According to optB86b-vdW, a bilayer heterostructure of H-MoSTe atop MoSe2 (stacking sequence AbA CaC, Te-Mo-S with Te at the interface) (sites lettered from the bottom, anions in capitals, strained to a common lattice) (remark: not checked against measurements) has an energy of the valence band top measured from the vacuum level above of -6.118 eV and a conduction band minimum relative to the top vacuum level of -5.334 eV.

According to r2SCAN+rVV10, TaOFCl monolayer, NbOI2 structure type, alternately Cl- and F-bridged, dimerized across Cl (relaxed from a polar start) (remark: not checked against measurements; it has no polar well) has a valence band maximum relative to the vacuum above (at X) of -5.550 eV and a conduction band edge at Y with respect to the vacuum level above the slab of -4.520 eV.

According to rev-vdW-DF2, a heterobilayer of PtSSe over HfS2, stacked AbC AcB, with atomic planes Se, Pt, S from the bottom up in the upper layer (sites lettered from the bottom, anions in capitals, strained to a common lattice) (remark: not checked against measurements) has an energy of the valence band top measured from the vacuum level above of -6.560 eV and a conduction band minimum relative to the top vacuum level of -6.065 eV.

At the rev-vdW-DF2 level, the Ga2Te3/Ga2Te3 bilayer with α-In2Se3-type layers, octahedral sides outward and stacking sequence AcBbA BcCaB (sites lettered from the bottom, anions in capitals) (remark: not checked against measurements; rough, as the gap is nearly or fully closed; a layer's own planes slip at some shifts, so it may keep its form only by symmetry) shows an energy of the valence band top measured from the vacuum level above of -5.261 eV and a conduction band minimum relative to the top vacuum level of -5.189 eV.

According to PBEsol, AgGaP2Se6 (monolayer, CuInP2S6-type) (relaxed from a polar start) (remark: not checked against measurements; it has no polar well) has an energy of the valence band top measured from the vacuum level above of -5.384 eV and a conduction band minimum relative to the top vacuum level of -4.367 eV.

At the LDA level, a bilayer of HfSSe (S-Hf-Se from the bottom) in AbC BcA stacking (sites lettered from the bottom, anions in capitals) (remark: not checked against measurements) shows an energy of the valence band top measured from the vacuum level above of -5.813 eV and a conduction band minimum relative to the top vacuum level of -5.497 eV.

At the optB86b-vdW level, the SMoSe/SeMoS bilayer of Janus MoSSe in the AbA BcB configuration (at +2% biaxial strain, sites lettered from the bottom, anions in capitals) (remark: not checked against measurements) shows an energy of the valence band top measured from the vacuum level above of -5.921 eV and a conduction band minimum relative to the top vacuum level of -4.877 eV.

At the rev-vdW-DF2 with spin-orbit coupling level, a heterobilayer of ZrSSe over HfSe2, stacked AbC AcB, with atomic planes S, Zr, Se from the bottom up in the upper layer (sites lettered from the bottom, anions in capitals, strained to a common lattice) (remark: not checked against measurements; rough, as the gap is nearly or fully closed) shows a VBM at Γ relative to the vacuum level above of -5.462 eV, a proportion of the valence-band-edge state localised in layer 1 from the bottom of 99 %, a proportion of the valence-band-edge state localised in layer 2 from the bottom of 1 %, a CB edge position (M point) vs. top vacuum level of -5.374 eV, a projected weight of the lowest-energy conduction band state on layer 1 from the bottom of 4 % and a projected weight of the lowest-energy conduction band state on layer 2 from the bottom of 96 %.

According to r2SCAN+rVV10, a vertical heterostructure of one PtSe2 monolayer on one polar α-In2Se3-type Al2Se3 monolayer (1×1 on 1×1 cells, the polar layer strained to fit, the polar layer's dipole away from PtSe2, which lies on its sixfold side) (remark: not checked against measurements) has a VBM relative to the vacuum level above (at 0.10 of the way from Γ to K) of -5.974 eV, a proportion of the valence-band-edge state localised in layer 1 from the bottom of 0.00 %, a proportion of the valence-band-edge state localised in layer 2 from the bottom of 100 %, a CB edge position (M point) vs. top vacuum level of -4.972 eV, a projected weight of the lowest-energy conduction band state on layer 1 from the bottom of 98 % and a projected weight of the lowest-energy conduction band state on layer 2 from the bottom of 2 %.

At the optB86b-vdW level, a vertical heterostructure of one ZrS2 monolayer on one polar α-In2Se3-type Al2Se3 monolayer (1×1 on 1×1 cells, the polar layer strained to fit, the polar layer's dipole towards ZrS2, which lies on its fourfold side) (remark: not checked against measurements; rough, as the gap is nearly or fully closed) shows an energy of the valence band top measured from the vacuum level above of -5.446 eV and a conduction band minimum relative to the top vacuum level of -5.488 eV.

According to r2SCAN+rVV10, InS/SnSe2 bilayer with InS in the GaSe structure on top, antiparallel, AbC AccA stacking (sites lettered from the bottom, anions in capitals, strained to a common lattice) (remark: not checked against measurements) has a valence band maximum at 0.25 of the way from Γ to M relative to the upper vacuum level of -6.393 eV, a proportion of the valence-band-edge state localised in layer 1 from the bottom of 100 %, a proportion of the valence-band-edge state localised in layer 2 from the bottom of 0.00 %, a CB edge position (M point) vs. top vacuum level of -5.267 eV, a projected weight of the lowest-energy conduction band state on layer 1 from the bottom of 97 % and a projected weight of the lowest-energy conduction band state on layer 2 from the bottom of 3 %.

According to r2SCAN+rVV10, a bilayer of GaSe-type Ga2SeTe (Se-Ga-Ga-Te from the bottom) in AbbA BccB stacking (sites lettered from the bottom, anions in capitals) (remark: not checked against measurements) has a VBM at Γ relative to the vacuum level above of -5.065 eV, a proportion of the valence-band-edge state localised in layer 1 from the bottom of 100 %, a proportion of the valence-band-edge state localised in layer 2 from the bottom of 0.00 %, an E_C(Γ) − E_vac,top of -3.696 eV, a projected weight of the lowest-energy conduction band state on layer 1 from the bottom of 18 % and a projected weight of the lowest-energy conduction band state on layer 2 from the bottom of 82 %.